{"formula": "titanium(III) nitride", "sg": "No. 225", "case": "stretched equally in all directions within (111), thickness unconstrained", "xc": "DFT-PBEsol", "remark": "past the first instability in r2SCAN", "mean in-plane true stress (at 19% biaxial strain) [GPa]": 53.7, "mean in-plane true stress (at 20% biaxial strain) [GPa]": 37.8}